formula; case; method; remark; core-level Fe 2p3/2 binding energy (from the vacuum level of the adsorbate-free surface, calibrated to one measured line) [eV]
hydroxylated m-HfO2(-111) slab with 2.3 singly coordinated and 2.3 bridge-bonded OH groups per nm² of surface; "Fe atom (in C4FeO4; bonded to 4 C, and to O of the surface) of the adsorbed product of the step Fe(CO)5 → Fe(CO)4* + CO, adsorption density 0.76 nm⁻²"; HSE06 ΔSCF on r2SCAN+rVV10 geometries; "its lab check passed, but had no case like this; its calibration, in a metal, may not carry over; the product may have lower forms; less sure, as electrons probably drifted into a level that the hole pulls down; less sure for a transition metal in a compound"; 714.74